Compound, Symmetry, System, Theory, Result
Al2 Pd3 Zn2, "R-3m, rhombohedral", "(0001) slab, 20.4 Å film", HSE06, computed band gap 0.00 eV
Fe9 Pd2 Pt1, "P-3m1, trigonal", -, EAM (force field), volume 12.4 Å³ per atom
Zr4CuC2N, R-3m, -, PBEsol, elastic constant C33 247.4 GPa; elastic constant C44 113.0 GPa; Poisson's ratio (Hill average) 0.257; longitudinal speed of sound in a polycrystal 6.872 km/s; transverse speed of sound in a polycrystal 3.929 km/s; elastic Debye temperature 541.2 K
silver tellurite, "P21/c, monoclinic", -, HSE06, computed band gap 3.11 eV